First-principles data

tetragonal Mg2Co3Pd3C2 (P-4m2) by PBEsol -> E_f -0.08 eV per atom
rhombohedral Tl6TeO6 (R-3), +0.75% uniaxial deformation along [1-100] by HSE06@PBE -> calculated Eg (direct) 2.421 eV
orthorhombic ordered Sn0.25Si0.25Ge0.5 (Pmm2), pressure: 1 GPa by GFN1-xTB (tight binding) (remark: without LO-TO splitting) -> ω_max(Γ) 348 cm-1
tetragonal MnFe4B2P (I4/mcm), -4.5% equibiaxial strain in (100), other strain components zero by LDA -> mean density of states in a window of roughly ±0.4 eV centred on EF 1.133 states/eV per atom, spin polarization ratio near the Fermi energy -6.93 %, max. atomic spin moment ms 1.045 μB
trigonal ordered WS1.5Te0.5 (P-3m1), ordering with P3m1 symmetry, 5% of pairs unlike by LDA -> E_f -0.73 eV per atom
rhombohedral MnCo (R-3m), +1% uniaxial deformation along [11-20] by MACE-MPA-0 (machine-learned potential) -> volume 10.8 Å³/atom
alpha-anhydrous magnesium chloride by rVV10 -> highest Γ-point phonon frequency of the simulation cell 347.6 cm-1
tetragonal VMnAs (P4/nmm), +2.25% equibiaxial strain in (100) by MS2 (remark: doubtful: the cells may differ in a second way, such as a distortion that only some of them made, so their differences needn't come from the stated change) -> mean density of states in a window of roughly ±0.2 eV centred on EF 0.770 states/eV per atom, spin polarization ratio near the Fermi energy 10.63 %, max. atomic spin moment ms 3.229 μB